Calculated properties

Li2Ag2Cl3Br (space group R3m), (11-20) surface, 9.5 Å film
functional: revPBE+D3(BJ)
CBM depth below vacuum: 3.48 eV